DFT results

r²SCAN run on TiRh2Cu in #123 finished: average energy of a set of vacancies = 2.04 eV
r²SCAN run on Y2NbCo2 in #71 finished: modulus of elasticity in shear = 32 GPa, Young's modulus E = 85 GPa
G₀W₀@r2SCAN run on wurtsalt ZnZrN2 finished: computed G₀W₀ gap = 3.16 eV
HSEsol run on Mg8Hg8Cd15ZnSe32 in #81 finished: bandgap calculated with spin–orbit coupling (SOC) = 1.41 eV, theoretical density = 5.75 g/cm³, energy above the convex hull of competing phases = 13 meV/atom